one-shot HSE06 on r²SCAN+rVV10 orbitals and geometries predicts that a freestanding (100)-oriented tetragonal ZrO2 (P42/nmc) thin film with a thickness of 8 cation layers (clean (2×1) slab, indexed to a 3.6 Å × 3.6 Å × 5.2 Å cell) (remark: not checked against measurements) has a bulk energy of the parent phase with respect to monoclinic P21/c bulk of 96.6 meV per cation.

r²SCAN+rVV10 predicts that a free-standing (112) film of 8 cation layers cut from tetragonal (P42/nmc) Hf0.5Zr0.5O2 (indexed on a 3.6 × 3.6 × 5.2 Å cell, Hf and Zr in alternate planes, with 1 × (O replaced by 2 Cl) on each face per 37 Å² cell) (remark: not checked against measurements) has a bulk energy of the parent phase with respect to monoclinic P21/c bulk of 94.9 meV per cation.

r²SCAN+rVV10 gives a free-standing (100) film of 8 cation layers cut from tetragonal (P42/nmc) HfO2 (indexed on a 3.6 × 3.6 × 5.2 Å cell, with 1 × (O replaced by NH) on each face per 37 Å² cell) (remark: not checked against measurements) a bulk energy of the parent phase with respect to monoclinic P21/c bulk of 127.8 meV per cation.